Simulation summary

Formula; Space group; System; Method; Remark; Result
TaSi2; P6222; Ge on Ta's site, rich limits set by the pure elements or spontaneous vacancies, ignoring other compounds; RPBE on r²SCAN geometries; not checked against measurements; "solution energy of Ge under Ta-rich conditions, relative to bulk Ge 4.59 eV; solution energy of Ge under Si-rich conditions, relative to bulk Ge 3.26 eV"
hydrogenated amorphous silicon carbonitride (SiCN:H) with 21% H (modelled as Si46N32C26H28); -; one NO molecule, at one cell's lowest site, centred 2.27 Å from the nearest atom of the undisturbed glass, closest contact N to H 2.18 Å; PBE0-D3(BJ) on r²SCAN+rVV10 geometries; "not checked against measurements; the glass is a bond-switching model; the search can miss sites where the gas takes an electron or reacts; for the intact gas, which may also react with the glass; the gas is partly an ion, which semilocal DFT favours; another electronic state may be lower"; solution energy (relative to the free gas, negative if bound) -0.04 eV